hybrid DFT (HSE06) predicts that tetragonal ordered Cd$_{0.2}$Zn$_{0.8}$O in I4/mmm has an energy of formation of -1.28 eV per atom.

r²SCAN+D3(BJ) gives trigonal In$_3$Ga$_5$Se$_5$S$_3$ in P3m1 a volume of 25.2 Å³ per atom.